First-principles data

When a MgTi2N3(1 0 2) slab in Pnma is calculated with DFT (r2SCAN), the surface energy σ is 1.51 J/m2.